DFT results

1. K3NbO8 (space group I-42m), +2% biaxial strain in the (110) plane: DFT-PBEsol (remark: doubtful) m<sub>h</sub>* (harmonic average over directions) 3.861 m_e
2. ZrHfO4 (space group P21): TPSS (remark: doubtful) m<sub>h</sub>* (harmonic average over directions) 2.642 m_e
3. magnesium zirconate (space group Cm, No. 8), -2.4% (001) biaxial strain: DFT-r2SCAN m<sub>h</sub>* (harmonic average over directions) 1.867 m_e, strain energy per atom 13.25 meV atom⁻¹, average in-plane normal stress (+ tensile, − compressive) -7.244 GPa
4. Ge<sub>3</sub>SiO<sub>8</sub> (space group C2/m, No. 12): LDA+U m<sub>h</sub>* (harmonic average over directions) 1.232 m_e
5. β-cristobalite silica (space group Fd-3m, No. 227), at 1.5 GPa: DFT-PBE (remark: doubtful) m<sub>h</sub>* (harmonic average over directions) 1.587 m_e
6. Sr<sub>2</sub>ZrHfO<sub>6</sub> (space group Pmm2, No. 25): DFT-PBEsol (remark: doubtful) m<sub>h</sub>* (harmonic average over directions) 1.367 m_e
7. potassium hexafluoronickelate(IV) (space group Fm-3m, No. 225): DFT-r2SCAN (remark: doubtful) m<sub>h</sub>* (harmonic average over directions) 8.268 m_e
8. cubic perovskite yttrium orthoaluminate: WC m<sub>h</sub>* (harmonic average over directions) 0.741 m_e
9. Hf2ZrTiO8 (space group P-4m2): DFT-PBE (remark: doubtful) m<sub>h</sub>* (harmonic average over directions) 1.218 m_e
10. Pb<sub>2</sub>ZrSnO<sub>6</sub> (space group Pmm2, No. 25), -0.75% uniaxial deformation along [100]: DFT-PBE (remark: doubtful) m<sub>h</sub>* (harmonic average over directions) 1.315 m_e
11. NaLiY<sub>2</sub>Se<sub>4</sub> (space group Cm, No. 8), keeping the NaLiY<sub>2</sub>S<sub>4</sub> lattice: DFT (LDA) m<sub>h</sub>* (harmonic average over directions) 0.359 m_e
12. HfZr<sub>3</sub>O<sub>8</sub> (space group P-4m2, No. 115), sheared by +5.4% between the [110] and [001] axes: DFT-PBEsol (remark: doubtful) m<sub>h</sub>* (harmonic average over directions) 1.454 m_e